Calculated properties

[PET-OMAD-S (machine-learned potential)] tetragonal BeS2Zn in No. 122: modulus of rigidity (Hill average) = 46.73 GPa, VRH-averaged elastic modulus E = 118.2 GPa, elastic modulus C11 = 127.4 GPa, elastic modulus C12 = 64.40 GPa, elastic modulus C13 = 62.42 GPa, elastic modulus C33 = 120.5 GPa
[DFT-LDA] tetragonal AlHfNi6 in No. 123: volume per atom = 11 Å³ per atom
[r2SCAN meta-GGA] tetragonal ordered Ga0.2Al0.8N in No. 87: a-axis length = 6.446 Å, cell length c = 4.073 Å, ρ = 4.860 g/cc, average nearest-neighbour interatomic distance = 2.010 Å, shortest N–neighbor distance in the first coordination shell = 2.003 Å, longest N bond length in the first coordination shell = 2.081 Å
[r2SCAN+D3(BJ)-ATM] monoclinic Cu3InO6Y2 in No. 12 (remark: doubtful): harmonic average of the effective mass of holes over crystal directions = 2.619 mₑ
[B3LYP+SOC] BaAl2O4 in P6322, +1.5% uniaxial strain along [1-100], other dimensions held (remark: without LO-TO splitting): highest optical phonon frequency at Γ = 953 cm⁻¹
[vdW-DF-cx] rhombohedral ScC3O6H3 in No. 160: calculated min. direct gap = 3.438 eV
[GFN1-xTB (tight binding)] PbSi5C6 in Pmm2: harmonic average of the effective mass of holes over crystal directions = 1.344 mₑ, modulus of rigidity (Hill average) = 120.5 GPa, VRH-averaged elastic modulus E = 297.6 GPa, Voigt-Reuss-Hill Poisson ratio ν_VRH = 0.234, longitudinal wave velocity of the polycrystalline aggregate = 8.488 km s⁻¹
[AM05] hexagonal AlMg3Y3Zn2 in No. 189 (remark: doubtful: it relaxed to a cell whose proportions differ from the given one's by over 8%): volume per atom = 22 Å³ per atom
[DFT-LDA] TiCr2 in Fd-3m, +1% uniaxial strain along [111]: average DOS within approximately ±0.2 eV of the Fermi level = 0.549 states/eV per atom, total energy per atom referenced to zero strain = 0.612 meV per atom, uniaxial normal stress (compression negative) = 2.124 GPa
[HSE06 hybrid DFT] monoclinic Li2S5Sr2Th in No. 12: formation energy = -2.0 eV atom⁻¹
[optB88-vdW] cubic FeMn2Sn in No. 216: formation energy = 0.2 eV atom⁻¹
[GLLB-SC] rock-salt MgSe in Fm-3m, -1% biaxial strain in the (001) plane: calculated E_gap = 3.9 eV [measured: unstrained MgSe (zincblende, F-43m): band gap 4.0 eV]